Simulation summary

Calculations on Hf3Zr3IrSb2 in P31m, trigonal with r2SCAN meta-GGA yield a density of states within about 0.4 eV of the Fermi level of 0.675 states/eV per atom.